First-principles data

Sr₂CuTaO₆ [I4/m] by r2SCAN+U -> density 6.86 g/cm³, states at Fermi level 0.06 per eV per atom